DFT results

## TiCo (Pm-3m), -1.2% uniaxial strain along [111]
vdW-DF results
remark: doubtful
net moment: 0.38 μB per atom

## FeCo2Se4 (C2/m)
DFT (r2SCAN) results
net moment: 0.49 μB per atom